Simulation summary

Na2AgI4 (Cm); r²SCAN; net magnetic moment μ: 0.0 μB per atom